Computed values

r²SCAN gives Li2ReCl6 in P-31m (on the lattice of Li2ReBr6) a largest spin moment on one atom of 2.102 μB.
PBEsol+SOC gives 1T-Li2NiO2 (parallel spins) a largest spin moment on one atom of 1.497 μB and a largest orbital moment on one atom, in size of 0.135 μB.
HSE gives FeS2I in C2/m (+3% biaxial strain in the (001) plane) a largest spin moment on one atom of 1.265 μB.
HSE predicts that Au2InTi3 in P4/mmm (P = 8 GPa) (remark: doubtful) has a largest spin moment on one atom of 0.830 μB.
GGA-PBEsol predicts that CrN5Ti2Zr2 in Cm (uud state) has a largest spin moment on one atom of 1.871 μB, an energy relative to the parallel start of 113.8 meV per Cr atom, a density of states within about 0.4 eV of the Fermi level of 0.406 states/eV per atom and a spin polarisation near the Fermi level of -1.25 %.
HLE16 predicts that In3MnSr in Pm-3m has a largest spin moment on one atom of 3.702 μB.
HSE predicts that fluorite americium dioxide (ε_biax = +0.75% in the (001) plane) has a largest spin moment on one atom of 4.730 μB, an energy relative to the unstrained cell of -84.25 meV/atom and a mean in-plane stress, positive in tension of 2.208 GPa.
r2SCAN+rVV10 predicts that Pt2S6V in R-3 (antiferromagnetic order between adjacent (0001) planes) has a largest spin moment on one atom of 1.392 μB and an energy relative to the ferromagnetic start of 10.55 meV per V atom.
TASK gives AgCoCl3 in Cmc21 a largest spin moment on one atom of 2.617 μB.
HSE gives FHNiO in R3m (up-up-down-down spin configuration) a largest spin moment on one atom of 1.738 μB and an energy relative to the parallel start of 6.265 meV per Ni atom.
GGA-PBEsol predicts that Rb2FeF5 in P4/mmm (remark: doubtful: the result may have an error that comes from the set-up or the analysis) has a largest spin moment on one atom of 3.826 μB. Experiment gives Rb2FeF5 (Pnma) an ordered moment of 3.5 μB (for Fe, extrapolated to 0 K).
r²SCAN gives Cl6CsInV in P312 (up-up-down-down spin configuration) a largest spin moment on one atom of 2.464 μB.
HSE predicts that AlCr4N3 in P63/mmc (fixed Ti4AlN3 cell) has a largest spin moment on one atom of 3.028 μB.
BLYP predicts that Ba3Fe2O9Sn in P-3m1 has a largest spin moment on one atom of 3.142 μB.
HSE predicts that La6IrO12 in R-3 has a largest spin moment on one atom of 0.608 μB.
HSE gives Cr2PdTe6 in P-31m (+1% uniaxial strain along [11-20]) a largest spin moment on one atom of 3.163 μB.